Task: estimate the HLE16 result for NaBa2TaO5 (Immm).
Answer: orientationally averaged electronic relative permittivity ε_r,∞ 3.586 and isotropically averaged refractive index n(λ → ∞) 1.894

Task: estimate the SOGGA11 result for orthorhombic KTe (Pbam, #55) ((001)-plane biaxial strain: -0.8%) (remark: doubtful).
Answer: orientationally averaged electronic relative permittivity ε_r,∞ 7.615 and isotropically averaged refractive index n(λ → ∞) 2.760